First-principles data

| formula | symmetry | system | method | remark | result |
|---|---|---|---|---|---|
| Ti2C | I41/amd | N at the C position (NC), 1 out of 8 | RPBE | doubtful: it includes the strain energy of another functional's geometry | energy of substitution -1.82 eV |
| SnPtS3Se | Pm | sheet, 1 layer | PET-OMAD-S+D3(BJ) (machine-learned potential) | - | formation energy from the elements -0.38 eV per atom |
| Ga3PN2 | Cmc21 | - | PET-OMat-S (machine-learned potential) | - | mixing energy relative to GaP and GaN in the P3m1 structure 123.1 meV per atom |
| PdAuSn8 | C2 | neutral interstitial H atom (H(i)), 30-atom simulation cell | PBE | - | density of states within about 0.4 eV of the Fermi energy 0.406 states/eV per atom |
| ZrPtGe | F-43m | Ta at the Zr position (TaZr), 1 out of 8 | r2SCAN+rVV10 | doubtful: it includes the strain energy of another functional's geometry | energy of substitution 2.53 eV |
| Bi3SbTe6 | - | neutral vacancy on the Bi sublattice (VBi) (site 1 of 3) in a sheet, 20-atom simulation cell | PBEsol+D3 | doubtful | total magnetic moment per cell 0.333 μ_B; largest local spin magnetic moment μ_spin 0.057 μ_B |
| Ta5NbN6 | P-62m | - | PET-MAD-S 1.6 (machine-learned potential) | - | volume 11.4 Å3/atom |
| In2AlAs2Sb | P3m1 | (11-20)-oriented surface, film 8.7 angstroms in thickness | MS2 | - | conduction band minimum below the vacuum level 3.96 eV |
| HfSiO4 | Cmmm | (010) surface, 13.1 Å film | PBE | - | mean nearest-neighbour (NN) spacing 1.859 Å; distance between the top and bottom atomic planes of the slab 12.45 Å; minimum atomic pair distance r_min 1.751 Å |
| ThCr2Si2-type BaRu2As2 | - | neutral vacancy on the Ru sublattice (VRu), 25-atom simulation cell | LDA | - | density of states within about 0.4 eV of the Fermi energy 0.485 states/eV per atom |
| Cd5S3SeTe | R3m | (11-20)-oriented surface, film 8.5 angstroms in thickness | PBE | doubtful: it includes the strain energy of another functional's geometry | γ_surf 0.29 J m⁻² |
| Ga2SeS | P-6m2 | Sn at the Ga position (SnGa) (next to 1 Ga and 3 Se), 1 out of 16 | PET-OMat-S+D3(BJ) (machine-learned potential) | - | energy of substitution 0.92 eV |
| TiSi2 | - | thin (001)-oriented layer, thickness ~9 Å, Ta replacing the outermost Ti atoms | PBE | - | density of states within about 0.2 eV of the Fermi energy 0.667 states/eV per atom |
| TiVSi4 | Amm2 | (0 1 0)-oriented surface, film 3.5 angstroms in thickness | PBE | - | mean nearest-neighbour (NN) spacing 2.449 Å; distance between the top and bottom atomic planes of the slab 2.991 Å; minimum atomic pair distance r_min 2.368 Å |
| Pt2CuAl6 | I4/mmm | - | PBE | - | formation energy from the elements -0.66 eV per atom |
| HfTiSe4 | C2/m | atomically thin sheet, 3L | r2SCAN | - | conduction band minimum below the vacuum level 5.46 eV |